At the r2SCAN+rVV10 level, YAgS2 (space group P-3m1) shows a pressure dependence of the mean index of refraction d⟨n⟩/dP of 25.22 10⁻³ per GPa, a max. AOFM for longitudinal acoustic waves of 68.11 10⁻¹⁵ s³/kg and a max. Brillouin FOM (n⁷p²/ρv) of 3027 10⁻⁹ m² s/kg.
At the r2SCAN+rVV10 level, tetragonal KN3 (space group I4/mcm) shows a pressure dependence of the mean index of refraction d⟨n⟩/dP of 16.53 10⁻³ per GPa, a largest stress-optical coefficient of 16.9 per TPa, a max. AOFM for longitudinal acoustic waves of 7.96 10⁻¹⁵ s³/kg and a max. Brillouin FOM (n⁷p²/ρv) of 341.3 10⁻⁹ m² s/kg.
According to DFT (r2SCAN), Na2HgO2 (space group I4/mmm) has a pressure dependence of the mean index of refraction d⟨n⟩/dP of 10.84 10⁻³ per GPa, a largest stress-optical coefficient of 11.96 per TPa and a max. AOFM for longitudinal acoustic waves of 14.1 10⁻¹⁵ s³/kg.
According to DFT (LDA), K2CdI2F2 (space group I4/mmm) has a pressure dependence of the mean index of refraction d⟨n⟩/dP of 27.85 10⁻³ per GPa, a largest stress-optical coefficient of 18.02 per TPa and a max. AOFM for longitudinal acoustic waves of 29.42 10⁻¹⁵ s³/kg.
According to r2SCAN+rVV10, LiBeP (space group R-3m) has a pressure dependence of the mean index of refraction d⟨n⟩/dP of 2.72 10⁻³ per GPa, a largest stress-optical coefficient of 19.74 per TPa, a max. AOFM for longitudinal acoustic waves of 7.05 10⁻¹⁵ s³/kg and a max. Brillouin FOM (n⁷p²/ρv) of 752 10⁻⁹ m² s/kg.
At the DFT (r2SCAN) level, Sr2H3I (space group P-3m1) shows a pressure dependence of the mean index of refraction d⟨n⟩/dP of 15.57 10⁻³ per GPa, a largest stress-optical coefficient of 15.56 per TPa and a max. AOFM for longitudinal acoustic waves of 11.3 10⁻¹⁵ s³/kg.
At the r2SCAN+rVV10 level, K3Ag3As2 (space group R-3m) shows a pressure dependence of the mean index of refraction d⟨n⟩/dP of 45.47 10⁻³ per GPa, a largest stress-optical coefficient of 60.2 per TPa, a max. AOFM for longitudinal acoustic waves of 153.99 10⁻¹⁵ s³/kg and a max. Brillouin FOM (n⁷p²/ρv) of 1510.1 10⁻⁹ m² s/kg.
At the r2SCAN+rVV10 level, RbKTe (space group P4/nmm) shows a pressure dependence of the mean index of refraction d⟨n⟩/dP of 15.23 10⁻³ per GPa, a largest stress-optical coefficient of 8.43 per TPa, a max. AOFM for longitudinal acoustic waves of 4.80 10⁻¹⁵ s³/kg and a max. Brillouin FOM (n⁷p²/ρv) of 66.6 10⁻⁹ m² s/kg.
At the r2SCAN+rVV10 level, Hg3S2I2 (space group Imma) shows a pressure dependence of the mean index of refraction d⟨n⟩/dP of 44.58 10⁻³ per GPa, a largest stress-optical coefficient of 146.24 per TPa, a max. AOFM for longitudinal acoustic waves of 157.4 10⁻¹⁵ s³/kg and a max. Brillouin FOM (n⁷p²/ρv) of 1414.4 10⁻⁹ m² s/kg.
At the r2SCAN+rVV10 level, KBr3 (space group Pnnm) shows a pressure dependence of the mean index of refraction d⟨n⟩/dP of 78.29 10⁻³ per GPa, a max. AOFM for longitudinal acoustic waves of 279.03 10⁻¹⁵ s³/kg and a max. Brillouin FOM (n⁷p²/ρv) of 2573.3 10⁻⁹ m² s/kg.
At the r2SCAN+rVV10 level, tellurium(IV) chloride (TeCl4) (space group Pna2_1) shows a pressure dependence of the mean index of refraction d⟨n⟩/dP of 109.25 10⁻³ per GPa, a largest stress-optical coefficient of 36.67 per TPa, a max. AOFM for longitudinal acoustic waves of 200.2 10⁻¹⁵ s³/kg and a max. Brillouin FOM (n⁷p²/ρv) of 2142.1 10⁻⁹ m² s/kg.
At the r2SCAN+rVV10 level, NH4CdCl3-type rubidium tin triiodide shows a pressure dependence of the mean index of refraction d⟨n⟩/dP of 69.53 10⁻³ per GPa, a largest stress-optical coefficient of 84.92 per TPa, a max. AOFM for longitudinal acoustic waves of 190.85 10⁻¹⁵ s³/kg and a max. Brillouin FOM (n⁷p²/ρv) of 1719 10⁻⁹ m² s/kg.
At the DFT (r2SCAN) level, defect chalcopyrite CdAl2Te4 shows a pressure dependence of the mean index of refraction d⟨n⟩/dP of 26.38 10⁻³ per GPa, a largest stress-optical coefficient of 41.82 per TPa, a max. AOFM for longitudinal acoustic waves of 31.35 10⁻¹⁵ s³/kg and a max. Brillouin FOM (n⁷p²/ρv) of 782 10⁻⁹ m² s/kg.
According to r2SCAN+rVV10, RbBiS2 (space group R-3m) has a pressure dependence of the mean index of refraction d⟨n⟩/dP of 6.72 10⁻³ per GPa, a largest stress-optical coefficient of 46.3 per TPa, a max. AOFM for longitudinal acoustic waves of 14.63 10⁻¹⁵ s³/kg and a max. Brillouin FOM (n⁷p²/ρv) of 468.9 10⁻⁹ m² s/kg.
At the DFT (r2SCAN) level, CaAl2Te4 (space group I-4) shows a pressure dependence of the mean index of refraction d⟨n⟩/dP of 101.05 10⁻³ per GPa, a max. AOFM for longitudinal acoustic waves of 372.46 10⁻¹⁵ s³/kg and a max. Brillouin FOM (n⁷p²/ρv) of 3386.7 10⁻⁹ m² s/kg.
According to r2SCAN+rVV10, KNaBeI4 (space group Pnma) has a pressure dependence of the mean index of refraction d⟨n⟩/dP of 66.35 10⁻³ per GPa, a max. AOFM for longitudinal acoustic waves of 132.08 10⁻¹⁵ s³/kg and a max. Brillouin FOM (n⁷p²/ρv) of 491.9 10⁻⁹ m² s/kg.